DFT results

compound & symmetry & system & expt. & method & result \\
\hline
B1 InN & - & - & InN (P63mc): band gap 0.68 eV (300 K, direct) & rSCAN & calculated smallest direct gap 1.327 eV \\
Pb2AlNbO6 & P4/mmm & +0.5% biaxial strain in the (001) plane & - & DFT (LDA) & hole mass (harmonic mean over directions) 0.414 m_e; energy relative to the unstrained cell 0.605 meV/atom; mean in-plane stress, positive in tension 1.909 GPa \\
Ba$_{3}$CoCrO$_{6}$ & R-3c & - & - & PBE+U & lattice constant a 10.12 Å; lattice constant c 10.93 Å \\
TeMoO$_{6}$ & P4/mbm & under 20 GPa & - & DFT-r2SCAN & lattice constant a 5.005 Å; lattice constant c 7.378 Å; density 5.742 g/cm³; mean distance to the nearest neighbour 1.852 Å; shortest distance from Te to its first shell of neighbours 1.844 Å; longest distance from Te to its first shell of neighbours 1.856 Å \\
KNiF$_{3}$ & P4/mmm & - & KNiF3 (perovskite, Pm-3m): ordered moment 2.2 μB (for Ni) & DFT-PBE & largest spin moment on one atom 1.637 μB \\
Fe2CoPt & R3m & - & - & RPBE & density of states within about 0.2 eV of the Fermi level 0.776 states/eV per atom; mean Fermi velocity 3.446 10⁵ m/s; spin polarisation near the Fermi level -56.88 %; largest spin moment on one atom 2.870 μB \\
velikite (Cu$_{2}$HgSnS$_{4}$) & - & - & - & DFT-PBEsol & energy of formation -0.3 eV/atom \\
TiNb$_{4}$VN$_{6}$ & Pmm2 & under 4 GPa & - & DFT-PBEsol & volume 10 Å³/atom \\